Calculated properties

crystal & system & theory & remark & result \\
\hline
ZrCp2Cl adsorbed on Al-terminated D023-ZrAl3(110) & - & rev-vdW-DF2 & some starts fell apart, so it may be short-lived & q$_{Bader}$(ads) -0.16 e; work function shift on adsorption at 1 adsorbate per 2.45 nm² -0.48 eV; highest harmonic wavenumber of the adsorbate 3155 1/cm \\
adsorbed AlCl3F on Al/Ru-terminated RuAl(110) & - & rev-vdW-DF2 & - & q$_{Bader}$(ads) -0.77 e; work function shift on adsorption at 1 adsorbate per 1.01 nm² 0.52 eV; highest harmonic wavenumber of the adsorbate 630 1/cm \\
cyclo[CCH$_{2}$CHCHCH](ads) on HfN(100), Hf/N-terminated & - & rev-vdW-DF2 & - & q$_{Bader}$(ads) -1.45 e; work function shift on adsorption at 1 adsorbate per 1.03 nm² 0.41 eV; highest harmonic wavenumber of the adsorbate 3082 1/cm \\
Ni(CH$_{2}$CHCH$_{2}$)$_{2}$ adsorbate on delta-Ni$_{2}$Si(100) indexed with b < a < c, Ni termination, precovered with CH$_{2}$CHCH$_{2}$ at 2.9 nm⁻² & surface cell area 1.05 nm² & rev-vdW-DF2 & - & q$_{Bader}$(ads) -0.34 e; Δφ on adsorption -0.07 eV; highest harmonic wavenumber of the adsorbate 3177 1/cm \\
adsorbed Rh(CH$_{2}$CHCH$_{2}$) on Rh(100) & - & rev-vdW-DF2 & - & q$_{Bader}$(ads) -0.07 e; work function shift on adsorption at 1 adsorbate per 1.16 nm² -0.59 eV; highest harmonic wavenumber of the adsorbate 3004 1/cm \\
NO adsorbate on Ir(111) precovered with ethylcyclopentadienyl at an areal density of 1.9 nm⁻² & surface cell area 1.61 nm² & rev-vdW-DF2 & the layer rearranges into a lower form than its reference & q$_{Bader}$(ads) -0.66 e; Δφ on adsorption 0.16 eV; highest harmonic wavenumber of the adsorbate 1355 1/cm \\
SiH$_{3}$SiH$_{2}$ adsorbed on Si-terminated TaSi$_{2}$(10-12) with 11.8 × 10¹⁴ atoms/cm² of predeposited Si & surface cell area 1.53 nm² & rev-vdW-DF2 & - & q$_{Bader}$(ads) 0.15 e; Δφ on adsorption -0.26 eV; highest harmonic wavenumber of the adsorbate 2155 1/cm \\
MoO$_{2}$F$_{2}$ adsorbed on Mo(110) with a precoverage of 10.7 NH nm⁻² & surface cell area 1.12 nm² & rev-vdW-DF2 & the layer rearranges into a higher form than its reference, and a lower one may exist & q$_{Bader}$(ads) -1.85 e; Δφ on adsorption 1.14 eV; highest harmonic wavenumber of the adsorbate 600 1/cm \\
CH$_{3}$CH$_{2}$OH adsorbed on Ru(0001) with a precoverage of 2.0 CH$_{2}$CHCHCH$_{2}$ nm⁻² & surface cell area 1.02 nm² & rev-vdW-DF2 & - & q$_{Bader}$(ads) -0.05 e; Δφ on adsorption -0.31 eV; highest harmonic wavenumber of the adsorbate 3292 1/cm \\
CH$_{3}$ on Si-terminated CoSi$_{2}$(111) with 9.9 Cl atoms per nm² preadsorbed & surface cell area 1.12 nm² & rev-vdW-DF2 & the surface itself rearranges; the layer rearranges into a higher form than its reference, and a lower one may exist; an adsorbed state may be short-lived; the layer has a lower arrangement that the search missed; may include a further rebuilding of the surface & q$_{Bader}$(ads) -0.58 e; Δφ on adsorption -0.13 eV; highest harmonic wavenumber of the adsorbate 3058 1/cm \\
SiH$_{3}$SiH$_{2}$ on EtCp-precovered (1.9 nm⁻²) Ni/Si-terminated NiSi(111) & surface cell area 1.54 nm² & rev-vdW-DF2 & - & q$_{Bader}$(ads) -0.11 e; Δφ on adsorption 0.19 eV; highest harmonic wavenumber of the adsorbate 2150 1/cm \\
GaMe3 adsorbed on AlN(0001), with three F for every four top Al atoms & coverage 1.00 per nm², intact & r²SCAN+rVV10 & the slab has an unscreened polarization field; at best metastable, as a reacted form is lower in r2SCAN+rVV10; a bond of the surface opens & total Bader charge summed over the adsorbate atoms, net of nuclear charge 0.08 e; vacuum energy level shift on adsorption 0.11 eV \\
NiCp(NO) adsorbed on Al/Ni-terminated NiAl(110) precovered with 2.1 CH3CH(CH2)CH3 per nm² & surface cell area 0.94 nm² & rev-vdW-DF2 & - & q$_{Bader}$(ads) -1.67 e; Δφ on adsorption -0.37 eV; highest harmonic wavenumber of the adsorbate 3157 1/cm \\
Si$_{2}$Cl$_{6}$ adsorbed on (100)-oriented, Co/Si-terminated CoSi after prior adsorption of 2.6 CH$_{2}$CHCH$_{2}$ per nm² & surface cell area 1.17 nm² & rev-vdW-DF2 & it may split as it lands & q$_{Bader}$(ads) -0.70 e; Δφ on adsorption 0.91 eV; highest harmonic wavenumber of the adsorbate 550 1/cm \\
CH3 adsorbed on Si-terminated NbSi2(10-12) precovered with 9.8 C per nm² & 1.53 nm² cell & rev-vdW-DF2 & the surface itself rearranges; the layer rearranges into a lower form than its reference; the layer has a lower arrangement that the search missed; the search may have missed a lower arrangement of the layer; may include a further rebuilding of the surface; the layer is metastable & q$_{Bader}$(ads) -0.62 e; Δφ on adsorption -0.09 eV; highest harmonic wavenumber of the adsorbate 3025 1/cm \\
SiHI$_{2}$ on Si-terminated Mo$_{3}$Si(110) with 8.9 Cl atoms per nm² preadsorbed & surface cell area 1.35 nm² & rev-vdW-DF2 & the surface itself rearranges & q$_{Bader}$(ads) 0.11 e; Δφ on adsorption -0.26 eV; highest harmonic wavenumber of the adsorbate 2174 1/cm \\
C$_{2}$H$_{4}$ adsorbed on amorphous HfO$_{2}$ with 6.7 F per nm² & molecular adsorbate, areal density 0.84 nm⁻² & r²SCAN+rVV10 & one small patch, and a learned potential made the glass; the surface is metastable, as it has a lower form & total Bader charge summed over the adsorbate atoms, net of nuclear charge 0.08 e; vacuum energy level shift on adsorption -0.32 eV \\
hexafluoroacetylacetone (enol) adsorbed on Si(100)-(2×1), with one F on each dimer atom & coverage 0.85 per nm², intact & r²SCAN+rVV10 & at best metastable, as a reacted form is lower in r2SCAN+rVV10 & total Bader charge summed over the adsorbate atoms, net of nuclear charge -0.01 e; vacuum energy level shift on adsorption -0.35 eV \\
Al(N(CH3)2)(dmap) adsorbed on Al/Cu-terminated θ-CuAl2(101) & dmap: 1-dimethylamino-2-propoxide & rev-vdW-DF2 & - & q$_{Bader}$(ads) 0.18 e; work function shift on adsorption at 1 adsorbate per 1.88 nm² -1.52 eV; highest harmonic wavenumber of the adsorbate 3052 1/cm \\
CH adsorbed on Al-terminated γ-TiAl(110) precovered with 15.3 Al per nm² & surface cell area 1.37 nm² & rev-vdW-DF2 & - & q$_{Bader}$(ads) -2.06 e; Δφ on adsorption -0.08 eV; highest harmonic wavenumber of the adsorbate 2980 1/cm \\
Co(CO)2 adsorbed on Al/Co-terminated CoAl(110) precovered with 5.5 AlCl per nm² & 0.91 nm² cell & rev-vdW-DF2 & the layer rearranges into a higher form than its reference, and a lower one may exist & q$_{Bader}$(ads) -1.53 e; Δφ on adsorption 1.12 eV; highest harmonic wavenumber of the adsorbate 1994 1/cm \\
PH$_{3}$ on the bare TiC(100) surface & molecular adsorbate, areal density 0.82 nm⁻² & r²SCAN+rVV10 & at best metastable, as a reacted form is lower in r2SCAN+rVV10 & total Bader charge summed over the adsorbate atoms, net of nuclear charge 0.01 e; ΔΦ -0.41 eV \\
aniline adsorbed on Ge(111), with one H on each top Ge atom & molecular adsorbate, areal density 0.80 nm⁻² & r²SCAN+rVV10 & - & total Bader charge summed over the adsorbate atoms, net of nuclear charge 0.01 e; vacuum energy level shift on adsorption 0.15 eV \\
GeH$_{4}$ on hydroxylated β-phase Ga$_{2}$O$_{3}$(010), 5.8 terminal and 5.8 bridging OH per nm² & molecular adsorbate, areal density 0.73 nm⁻² & r²SCAN+rVV10 & - & total Bader charge summed over the adsorbate atoms, net of nuclear charge 0.03 e; vacuum energy level shift on adsorption -0.08 eV \\